crystal & symmetry & system & theory & remark & result \\
\hline
Pb$_3$HgSeTe$_3$ & Amm2 & (010)-oriented surface, t$_{film}$ = 18.2 Å & DFT (PBEsol) & - & ionization potential (IP) 4.61 eV \\
AgInCuSn & Pmn21 & (100) surface, 6.2 Å film & PBEsol+D3(BJ) & - & work function Φ 4.21 eV \\
Na$_4$SiGeS$_5$O & Cm & - & PBEsol+D3(BJ) & doubtful: it includes the strain energy of another functional's geometry & alloy formation enthalpy from the Cm parent compounds Na$_4$SiGeO$_6$ and Na$_4$SiGeS$_6$ -3.006 meV atom⁻¹ \\
TaNbCl$_8$ & C2 & - & DFT (r2SCAN) & doubtful: it includes the strain energy of another functional's geometry & alloy formation enthalpy from the C2/m parent compounds NbCl$_4$ and TaCl$_4$ -2.871 meV atom⁻¹ \\
silver(I) arsenate & P$\bar{4}$3n & - & rev-vdW-DF2 & - & electronic density of states near the Fermi level (within about 0.4 eV) 0.090 states/eV per atom \\
HfZr$_3$N$_4$ & Pm$\bar{3}$m & - & DFT (r2SCAN) & - & K$_0$ 271 GPa \\
LaAg$_2$ & Imma & cadmium incorporated on the silver sublattice, 1 of 16 replaced & DFT (PBE) & - & electronic density of states near the Fermi level (within about 0.4 eV) 0.753 states/eV per atom \\
KAlMo2O8 & P-3m1 & neutral Mo interstitial, 36-atom cell & HSE06@PBE & - & calculated largest E$_g$ near the Fermi energy 2.553 eV; calculated electronic gap between occupied and empty levels 1.269 eV; total spin moment m$_s$ of the cell 2 Bohr magnetons; maximum site-projected spin moment 1.664 Bohr magnetons \\